{"formula": "beta-silicon nitride", "case": "H_{i}–C_{Si} complex, charge 0, spin 1/2, about Cs symmetry, nucleus: N with 1 C at 1.47 Å and 2 Si at 1.77 to 1.80 Å, 1.47 Å from the atom with the most spin, mean of 2 alike", "xc": "DD-PBE0 on HSE06 geometries", "remark": "this charge is never the stable one; the sign means little, as η is near 1", "e²Qq/h (¹⁴N) [MHz]": -3.61}
{"formula": "monoclinic hafnia", "case": "N_{i}–N_{i} complex, charge +1, spin 1/2, about C1 symmetry, nucleus: N with 1 N at 1.31 Å, 1 O at 1.38 Å and 3 Hf at 2.12 to 2.87 Å, part of the defect and with the most spin", "xc": "r2SCAN on HSE06 geometries", "remark": "this charge is never the stable one", "e²Qq/h (¹⁴N) [MHz]": 5.48, "Voronoi spin population of the atom [electrons]": 0.359}
{"formula": "sinoite (disilicon dinitride oxide)", "case": "H_{i}–Al_{Si} complex, charge -1, spin 1/2, about C1 symmetry, nucleus: N with 2 Si at 1.68 Å and 1 Al at 1.84 Å, 2.46 Å from the atom with the most spin", "xc": "r2SCAN on HSE06 geometries", "remark": "this charge is never the stable one; the sign means little, as η is near 1", "e²Qq/h (¹⁴N) [MHz]": -1.32}
{"formula": "wurtzite AlN", "sg": "P63mc", "case": "Si on N's site, charge +1, spin 1, about Cs symmetry, nucleus: N with 4 Al at 1.88 to 1.91 Å, 3.25 Å from the atom with the most spin", "xc": "r2SCAN on HSE06 geometries", "e²Qq/h (¹⁴N) [MHz]": 0.34, "Voronoi spin population of the atom [electrons]": 0.045}
{"formula": "h-boron nitride", "sg": "No. 194", "case": "point defect C_{B}, at the measured lattice, charge 0, spin 1/2, about C3v symmetry, nucleus: N with 1 C at 1.41 Å and 2 B at 1.45 Å, 1.41 Å from the atom with the most spin, mean of 3 alike", "xc": "r2SCAN on HSE06 geometries", "e²Qq/h (¹⁴N) [MHz]": 2.36, "Voronoi spin population of the atom [electrons]": 0.025}
{"formula": "α-quartz silicon dioxide", "sg": "No. 154", "case": "Cu_{i}–N_{O} complex, charge +1, spin 1/2, about C1 symmetry, nucleus: N with 2 Si at 1.68 Å and 1 Cu at 1.82 Å, part of the defect, 1.82 Å from the atom with the most spin", "xc": "r2SCAN on HSE06 geometries", "e²Qq/h (¹⁴N) [MHz]": -1.69, "Voronoi spin population of the atom [electrons]": 0.272}
{"formula": "wurtzite GaN", "sg": "P63mc", "case": "Al on Ga's site next to interstitial N, charge +2, spin 1/2, about C1 symmetry, nucleus: N with 4 Ga at 1.88 to 1.95 Å, 3.84 Å from the atom with the most spin", "xc": "r2SCAN on HSE06 geometries", "e²Qq/h (¹⁴N) [MHz]": 0.64, "Voronoi spin population of the atom [electrons]": 0.033}
{"formula": "β-Ga2O3", "sg": "C2/m", "case": "N on O's site next to interstitial H, charge +1, spin 1/2, on the O site with 3 Ga at a mean 1.87 Å, about C1 symmetry, nucleus: N with 3 Ga at 1.87 to 1.96 Å, part of the defect and with the most spin", "xc": "r2SCAN on HSE06 geometries", "remark": "this charge is never the stable one", "e²Qq/h (¹⁴N) [MHz]": 3.96, "Voronoi spin population of the atom [electrons]": 0.868}
{"formula": "cubic indium(III) oxide", "case": "H_{i}–N_{O} complex, charge +1, spin 1/2, about C1 symmetry, nucleus: N with 4 In at 2.15 to 2.55 Å, part of the defect and with the most spin", "xc": "r2SCAN on HSE06 geometries", "remark": "this charge is never the stable one", "e²Qq/h (¹⁴N) [MHz]": 4.73, "Voronoi spin population of the atom [electrons]": 0.821}
{"formula": "wurtzite ZnO", "sg": "P63mc", "case": "Cu on Zn's site next to N on O's site, charge +2, spin 1, about Cs symmetry, nucleus: N with 1 O at 1.36 Å, 1 Cu at 1.87 Å and 1 Zn at 2.13 Å, part of the defect and with the most spin", "xc": "r2SCAN on HSE06 geometries", "e²Qq/h (¹⁴N) [MHz]": 4.08, "Voronoi spin population of the atom [electrons]": 0.993}